Calculated properties

Q: What does r2SCAN meta-GGA give for Zr10In3Sb3 [P-62m]?
A: The bulk modulus B_0 is 110 GPa.

Q: What does r2SCAN+rVV10 give for dolomite-type SrMg(CO3)2?
A: The bulk modulus B_0 is 93 GPa.

Task: estimate the r2SCAN meta-GGA result for SrPd6Ga4 [No. 187].
Answer: bulk modulus B_0 129 GPa

Q: What does r2SCAN meta-GGA give for LuGaO3 [P63cm]?
A: The bulk modulus B_0 is 185 GPa.

Q: What does r2SCAN meta-GGA give for ZrFe3Co3Ga6 [P-1]?
A: The bulk modulus B_0 is 139 GPa.

Task: estimate the r2SCAN meta-GGA result for HgTi(BO3)2 [No. 148].
Answer: bulk modulus B_0 147 GPa

Task: estimate the r2SCAN meta-GGA result for Gd3(BO3)2(OH)3 [No. 9].
Answer: bulk modulus B_0 133 GPa

Q: What does r2SCAN meta-GGA give for Zr15SiO32 [No. 1]?
A: The bulk modulus B_0 is 189 GPa.

Q: What does r2SCAN meta-GGA give for Cu5Si2 [No. 12]?
A: The bulk modulus B_0 is 157 GPa.

Q: What does r2SCAN meta-GGA give for AgCuHgSnSe4 [No. 82]?
A: The bulk modulus B_0 is 54 GPa.

Q: What does r2SCAN meta-GGA give for Sc7Al8WF48 [No. 148]?
A: The bulk modulus B_0 is 28 GPa.

Task: estimate the r2SCAN meta-GGA result for FeZr24W7N48 [No. 8].
Answer: bulk modulus B_0 188 GPa

Q: What does r2SCAN+rVV10 give for RbTlS4 [No. 1]?
A: The bulk modulus B_0 is 18 GPa.

Q: What does r2SCAN meta-GGA give for GaZr6N4 [No. 63]?
A: The bulk modulus B_0 is 194 GPa.

Q: What does r2SCAN meta-GGA give for LuTi2Ga4 [No. 139]?
A: The bulk modulus B_0 is 106 GPa.

Task: estimate the r2SCAN meta-GGA result for monoclinic Nb6C5.
Answer: bulk modulus B_0 275 GPa

Q: What does DFT-LDA give for Zr6CN [P-31c]?
A: The bulk modulus B_0 is 140 GPa.

Q: What does r2SCAN+rVV10 give for Cu2SnTe2Se [No. 44]?
A: The bulk modulus B_0 is 58 GPa.

Task: estimate the r2SCAN meta-GGA result for Ti5CN4 [No. 166].
Answer: bulk modulus B_0 289 GPa

Task: estimate the r2SCAN+rVV10 result for SnSi7 [P-43m].
Answer: bulk modulus B_0 88 GPa

Q: What does r2SCAN+rVV10 give for Tl3NbTe4 [No. 217]?
A: The bulk modulus B_0 is 22 GPa.

Task: estimate the r2SCAN meta-GGA result for La3CSb [No. 194].
Answer: bulk modulus B_0 45 GPa

Q: What does r2SCAN+rVV10 give for In26AlP27 [No. 216]?
A: The bulk modulus B_0 is 71 GPa.

Task: estimate the r2SCAN+rVV10 result for Ba2TiS4 [No. 62].
Answer: bulk modulus B_0 39 GPa